Simulation summary

Calculations on Br substituting for Se (site 2 of 3) in a sheet of W3Se5S (1 in 20) with PBEsol (remark: doubtful) yield a total magnetic moment per cell of 0.416 μ_B and a largest local magnetic moment (spin contribution) of 0.056 μ_B.
With PBEsol+U, we obtain for the Mn_{Zn} defect (site 1 of 3) in Zn3MgO4 [#8] ((11-20)-oriented, in-plane biaxial strain of -2.4%, 1 of 12 sites doped) a total magnetic moment per cell of 5 μ_B and a largest local magnetic moment (spin contribution) of 4.530 μ_B.